Computed values

When a vacancy of Ge next to interstitial F in zinc-blende SiGe [F-43m] (an ordered alloy, charge -1, spin 1, about Cs symmetry, nucleus: Ge with 3 Si at 2.39 to 2.42 Å, with the most spin, mean of 3 alike) is calculated with r2SCAN on HSE06 geometries (remark: the isotropic part lacks core polarization), the ⁷³Ge Fermi contact hyperfine interaction is -108 MHz and the b(⁷³Ge) (hyperfine tensor with A∥ = a + 2b) is -7.09 MHz.